When the decomposition of surface-bound CHCHCCH(O)CH2CH2CC to surface-bound CHCHCCH(O)CH2CHCC and hydrogen adatom on Rh(100) is calculated with r²SCAN+rVV10//rev-vdW-DF2 (remark: the same calculation in rev-vdW-DF2 missed its lab check), the activation barrier relative to the adsorbed reactant is 1.20 eV.